DFT results

r2SCAN+rVV10 gives triclinic C28H26Cl6N4Pt (P-1) a volume of 11.0 Å³ per atom. DFT (r2SCAN) predicts that CaY3Ni8 (R3m) has a volume of 15.0 Å³ per atom.